r2SCAN on HSE06 geometries run on wurtzite AlN (P63mc), O on N's site next to Zr on Al's site, charge +1, spin 1/2, about Cs symmetry, nucleus: Al with 4 N at 1.88 to 1.90 Å, 3.28 Å from the atom with the most spin, mean of 2 alike (remark: the isotropic part lacks core polarization) finished: ²⁷Al isotropic hyperfine coupling constant = 4.59 MHz, ²⁷Al anisotropic hyperfine constant b (A∥ = a + 2b) = 0.81 MHz
DD-PBE0 on HSE06 geometries run on alpha-aluminum(III) oxide, Ga–N complex (Ga_Al–N_O), charge +2, spin 1/2, about C1 symmetry, nucleus: Al with 5 O at 1.84 to 1.96 Å and 1 N at 2.10 Å, 2.1 Å from the atom with the most spin (remark: the isotropic part lacks core polarization) finished: ²⁷Al isotropic hyperfine coupling constant = -15.4 MHz, ²⁷Al anisotropic hyperfine constant b (A∥ = a + 2b) = 2.39 MHz